1. Mo self-diffusion along the Σ11 (332)[1-10] symmetric tilt grain boundary in bcc Mo: RPBE (remark: the same calculation in r2SCAN missed its lab check) diffusion activation energy along [1-10], including any defect formation 2.85 eV, diffusion activation energy along [11-3], including any defect formation 2.53 eV, activation energy difference relative to bulk diffusion, along the easiest direction -1.42 eV
2. Mn transport along the Σ9 (221) symmetric [1-10]-tilt grain boundary in face-centered cubic Cu: DFT (r2SCAN) (remark: this method missed its lab check) diffusion activation energy along [1-10], including any defect formation 0.92 eV, diffusion activation energy along [11-4], including any defect formation 1.19 eV
3. Au self-diffusion along the Σ11 (113)[1-10] symmetric tilt grain boundary in fcc Au: DFT (r2SCAN) (remark: this method missed its lab check) diffusion activation energy along [1-10], including any defect formation 0.60 eV, diffusion activation energy along [33-2], including any defect formation 0.89 eV
4. Ge diffusion along the Σ5 (210)[001] symmetric tilt grain boundary in fcc Al: DFT-PBEsol (remark: the same calculation in r2SCAN missed its lab check) diffusion activation energy along [001], including any defect formation 0.53 eV, diffusion activation energy along [1-20], including any defect formation 0.85 eV, activation energy difference relative to bulk diffusion, along the easiest direction -0.76 eV, Qgb − Qv + E_seg (minimum over directions, E_seg < 0 for segregation) -1.06 eV
5. bulk diffusion of H in fcc Ag: DFT-PBEsol (remark: the same calculation in r2SCAN missed its lab check) activation energy for diffusion (including any defect formation energy) 0.25 eV
6. nitrogen diffusion along the Σ11 (113)[1-10] symmetric tilt grain boundary in face-centered cubic rhodium: RPBE (remark: the same calculation in r2SCAN missed its lab check) diffusion activation energy along [1-10], including any defect formation 0.79 eV, diffusion activation energy along [33-2], including any defect formation 0.87 eV, activation energy difference relative to bulk diffusion, along the easiest direction -0.34 eV, Qgb − Qv + E_seg (minimum over directions, E_seg < 0 for segregation) -0.78 eV
7. N diffusion in bulk hcp Ru: DFT (r2SCAN) (remark: this method missed its lab check) activation energy for diffusion (including any defect formation energy) 1.01 eV